Simulation summary

With r2SCAN meta-GGA, we obtain for Ta at the Σ5 (001) twist grain boundary in bcc Mo (substituting for Mo, 1.01 solute atoms per nm²) a shortest Ta-Mo contact of 2.72 Å, a Bader charge qB of the Ta impurity of 0.73 e and an expansion normal to the boundary relative to the clean boundary of 0.02 Å.